{"formula": "TiV2Mn(100) surface", "sg": "Immm", "case": "8.8 Å thick", "xc": "r2SCAN", "remark": "doubtful", "surface formation energy [J/m²]": 2.17}
{"formula": "Zr3NbPd2", "sg": "P4/mmm", "case": "(110) surface, 9.5 Å film", "xc": "PET-OMat-S (machine-learned potential)", "surface formation energy [J/m²]": 1.49}
{"formula": "Nb2Co3Sn(10-10) surface", "sg": "P63/mmc", "case": "4.3 Å thick", "xc": "MACE-MPA-0 (machine-learned potential)", "surface formation energy [J/m²]": 2.41}
{"formula": "B5P2AsSb2(010) surface", "sg": "Imm2", "case": "3.4 Å thick", "xc": "r2SCAN+SOC", "remark": "doubtful: it includes the strain energy of another functional's geometry", "surface formation energy [J/m²]": 0.79}
{"formula": "BaCuSn", "sg": "P4/nmm", "case": "(100) surface, 7.0 Å film", "xc": "r2SCAN", "surface formation energy [J/m²]": 0.66}
{"formula": "Sc3NO3", "sg": "P21/m", "case": "(010) surface, 4.7 Å film", "xc": "MACE-MPA-0 (machine-learned potential)", "surface formation energy [J/m²]": 1.66}
{"formula": "BeZn2Te3(11-20) surface", "sg": "P3m1", "case": "6.3 Å thick", "xc": "MACE-MPA-0 (machine-learned potential)", "surface formation energy [J/m²]": 0.22}
{"formula": "Sc4RuPd3(110) surface", "sg": "P4/mmm", "case": "4.5 Å thick", "xc": "SevenNet-0 (machine-learned potential)", "surface formation energy [J/m²]": 1.08}
{"formula": "TiNbVIr(110) surface", "sg": "F-43m", "case": "13.1 Å thick", "xc": "SOGGA", "remark": "doubtful: it includes the strain energy of another functional's geometry", "surface formation energy [J/m²]": 2.83}
{"formula": "AgCu(110) surface", "sg": "P4/mmm", "case": "8.2 Å thick", "xc": "HSE06", "remark": "doubtful: it includes the strain energy of another functional's geometry", "surface formation energy [J/m²]": 1.01}
{"formula": "Pd4Ag(10-11) surface", "sg": "R-3m", "case": "9.5 Å thick", "xc": "HSE06", "remark": "doubtful: it includes the strain energy of another functional's geometry", "surface formation energy [J/m²]": 1.35}
{"formula": "KFeMo2O8(10-10) surface", "sg": "P-3m1", "case": "14.8 Å thick", "xc": "vdW-DF2", "remark": "doubtful: it includes the strain energy of another functional's geometry", "surface formation energy [J/m²]": 1.58}
{"formula": "MgZr2Ti(110) surface", "sg": "P4/mmm", "case": "4.3 Å thick", "xc": "MACE-MPA-0 (machine-learned potential)", "surface formation energy [J/m²]": 1.26}
{"formula": "MgSc3In", "sg": "Cmcm", "case": "(001) surface, 7.0 Å film", "xc": "PBEsol", "surface formation energy [J/m²]": 1.23}
{"formula": "Mg4La2PtCu(010) surface", "sg": "Amm2", "case": "6.5 Å thick", "xc": "PET-OMAD-S (machine-learned potential)", "surface formation energy [J/m²]": 0.87}
{"formula": "TiAl8", "sg": "I4/mmm", "case": "(001) surface, 5.8 Å film", "xc": "r2SCAN", "surface formation energy [J/m²]": 1.33}
{"formula": "BeHg5Te6(010) surface", "sg": "Cm", "case": "13.5 Å thick", "xc": "r2SCAN", "surface formation energy [J/m²]": 0.13}
{"formula": "ordered Ta0.5Nb0.5W0.5Mo0.5(110) surface", "sg": "P4mm", "case": "11.3 Å thick", "xc": "MACE-MPA-0 (machine-learned potential)", "surface formation energy [J/m²]": 2.75}
{"formula": "NbAuSe2(10-10) surface", "sg": "P63/mmc", "case": "8.9 Å thick", "xc": "PET-OMAD-S (machine-learned potential)", "surface formation energy [J/m²]": 0.76}
{"formula": "ThPt2B2C(100) surface", "sg": "I4/mmm", "case": "7.6 Å thick", "xc": "r2SCAN+SOC", "remark": "doubtful: it includes the strain energy of another functional's geometry", "surface formation energy [J/m²]": 2.18}
{"formula": "TaMn(110) surface", "sg": "Pm-3m", "case": "8.6 Å thick", "xc": "HISS", "remark": "doubtful: it includes the strain energy of another functional's geometry", "surface formation energy [J/m²]": 2.34}
{"formula": "Ti5AlPb2(101) surface", "sg": "I4/mcm", "case": "9.3 Å thick", "xc": "r2SCAN+SOC", "remark": "doubtful: it includes the strain energy of another functional's geometry", "surface formation energy [J/m²]": 1.61}
{"formula": "Mg4PdAu2(0001) surface", "sg": "R-3m", "case": "14.6 Å thick", "xc": "PET-OMAD-S (machine-learned potential)", "surface formation energy [J/m²]": 0.80}
{"formula": "Zr4TiZn(101) surface", "sg": "P4/mmm", "case": "12.0 Å thick", "xc": "WC", "remark": "doubtful: it includes the strain energy of another functional's geometry", "surface formation energy [J/m²]": 2.09}
{"formula": "Cd3HgS2Se2", "sg": "R3m", "case": "(11-20) surface, 10.5 Å film", "xc": "N12", "remark": "doubtful: it includes the strain energy of another functional's geometry", "surface formation energy [J/m²]": 0.23}
{"formula": "Ni7GaP2(100) surface", "sg": "I4/mmm", "case": "3.6 Å thick", "xc": "r2SCAN+rVV10", "surface formation energy [J/m²]": 2.14}
{"formula": "Cd2ZnSe3(10-10) surface", "sg": "P31m", "case": "18.8 Å thick", "xc": "PBEsol", "surface formation energy [J/m²]": 0.30}
{"formula": "Ba5Sb4(001) surface", "sg": "Cmce", "case": "18.0 Å thick", "xc": "LDA", "remark": "doubtful: it includes the strain energy of another functional's geometry", "surface formation energy [J/m²]": 0.54}
{"formula": "CsNa2H2F(010) surface", "sg": "Immm", "case": "11.5 Å thick", "xc": "HISS+SOC", "remark": "doubtful: it includes the strain energy of another functional's geometry", "surface formation energy [J/m²]": 0.22}
{"formula": "Hf4GaSnN2(11-20) surface", "sg": "P-6m2", "case": "8.0 Å thick", "xc": "HSE06", "remark": "doubtful: it includes the strain energy of another functional's geometry", "surface formation energy [J/m²]": 1.76}
{"formula": "KAlS2(001) surface", "sg": "C2/c", "case": "5.1 Å thick", "xc": "LDA", "remark": "doubtful: it includes the strain energy of another functional's geometry", "surface formation energy [J/m²]": 0.39}
{"formula": "MnRuNiAl(110) surface", "sg": "F-43m", "case": "4.1 Å thick", "xc": "SOGGA", "remark": "doubtful: it includes the strain energy of another functional's geometry", "surface formation energy [J/m²]": 2.46}